DFT results

HfSi (space group P63/mmc), (10-10) surface, 6.4 Å film
functional: MACE-MPA-0 (machine-learned potential)
γ_surf: 1.33 J m⁻²

Li₂NO₆P (space group No. 155), Li-site Pt (Pt_Li), 12.5% Pt doping
functional: r2SCANh
calculated HOMO-LUMO gap: 0.000 eV
cell spin magnetic moment: 1 μB
largest local magnetic moment (spin contribution): 0.863 μB